With r²SCAN+rVV10, we obtain for tetragonal RuO2 (110) grown on tetragonal ZrSiO4 (100) a shortest nearest-neighbour distance across the interface of 2.18 Å and an interfacial dipole energy of -0.284 eV.